Computed values

crystal & symmetry & system & experimental value & functional & result \\
\hline
Ga2HfTe4 & P-3m1 & - & - & DFT (r2SCAN) & ρ$_{calc}$ 6.12 g/cm3; energy relative to competing phases 7 meV atom⁻¹ \\
cubic NaScIn$_2$F$_6$ & Fm$\bar{3}$m & - & - & DFT (PBE) & ρ$_{calc}$ 4.10 g/cm3; energy relative to competing phases 26 meV atom⁻¹; energy of cohesion 4.47 eV/atom \\
monoclinic NiCo$_3$ScO$_8$ & C2/m & - & - & r2SCAN+U & ρ$_{calc}$ 4.84 g/cm3; energy relative to competing phases 96 meV atom⁻¹ \\
tetragonal Ba$_2$CuHgO$_4$ & P4/mmm & - & - & r2SCAN+rVV10 & ρ$_{calc}$ 7.00 g/cm3; energy relative to competing phases -23 meV atom⁻¹; energy of cohesion 4.47 eV/atom \\
hexagonal Li$_3$AgGe & P$\bar{6}$m2 & - & - & r2SCAN+rVV10 & ρ$_{calc}$ 3.64 g/cm3; energy of cohesion 2.56 eV/atom; density of states at the Fermi level 0.229 per eV per atom \\
Mn5O8 & C2/m & - & density = 4.85 g/cm³ (monoclinic, 293 K) & DFT (r2SCAN) & ρ$_{calc}$ 5.00 g/cm3; energy relative to competing phases -11 meV atom⁻¹; energy of cohesion 5.06 eV/atom \\
orthorhombic V$_3$Cr$_2$IrSi$_2$ & Pmm2 & no spin & - & DFT (r2SCAN) & ρ$_{calc}$ 8.49 g/cm3; energy of cohesion 5.13 eV/atom; density of states at the Fermi level 0.584 per eV per atom \\
BaLaF5 & C2/c & - & - & r2SCAN+rVV10 & ρ$_{calc}$ 5.43 g/cm3; energy relative to competing phases 35 meV atom⁻¹; energy of cohesion 5.95 eV/atom \\
HfTaW4 & F-43m & - & - & DFT (r2SCAN) & ρ$_{calc}$ 17.12 g/cm3; energy of cohesion 7.77 eV/atom; density of states at the Fermi level 0.41 per eV per atom \\
HfPdAl & P-62m & - & - & DFT (r2SCAN) & ρ$_{calc}$ 9.98 g/cm3; energy relative to competing phases -24 meV atom⁻¹; energy of cohesion 5.45 eV/atom; density of states at the Fermi level 0.25 per eV per atom \\
orthorhombic BiTaO$_4$ & Cmc2$_1$ & - & BiTaO4 (phase not stated): density = 9.149 g/cm³ (from XRD lattice parameters) & DFT (r2SCAN) & ρ$_{calc}$ 9.04 g/cm3; energy of cohesion 6.01 eV/atom \\
Hf3TiBi5 & P63/mcm & - & - & r2SCAN+rVV10 & ρ$_{calc}$ 12.47 g/cm3; energy relative to competing phases 229 meV atom⁻¹; energy of cohesion 4.22 eV/atom; density of states at the Fermi level 0.71 per eV per atom \\